* Mg6 Mn1 O8 Zn1 [#123]: r2SCAN+U closest Mg–O contact distance 2.06 angstrom, closest Mn–O contact distance 2.13 angstrom, closest Zn–O contact distance 2.13 angstrom
* Ba6PtIn2O [Fm-3m]: r2SCAN closest Ba–O contact distance 2.74 angstrom, closest Ba–Pt contact distance 3.04 angstrom, closest Ba–In contact distance 4.09 angstrom